Computed values

Within PET-MAD-S 1.6 (machine-learned potential), Ag5Sc (space group C2/m, No. 12) ((010) plane strained biaxially by +2%, remaining dimensions unchanged) is found to have an energy relative to the unstrained cell of 7.630 meV/atom and a mean in-plane stress, positive in tension of 3.210 GPa.